Simulation summary

r2SCAN+rVV10 run on hydroxylated α-cristobalite SiO2(101) (single silanols, 4.9 OH/nm²), band of the bend of OH bonded to Si (mixed with the Si-O stretch of OH bonded to Si; 2 modes per cell) at the reacting site before the step O-SiMe3* + ZnEt2 → O-ZnEt* + SiMe3Et (earlier: SiMe3(NMe2) binds at O-H and loses NMe2 as HNMe2), cell area 1.6 nm² (remark: such values missed their lab check in r2SCAN+rVV10) finished: harmonic wavenumber (intensity-weighted mean) = 900 cm-1